Simulation summary

We ran r²SCAN on La4Pd3Li (Pmm2) and found that its density is 6.926 g/cm³, its mean distance to the nearest neighbour is 2.973 Å, its lattice constant a is 4.012 Å, its lattice constant b is 4.793 Å, its lattice constant c is 11.00 Å and its mean distance from the Pd site to its 9 nearest neighbours is 3.106 Å.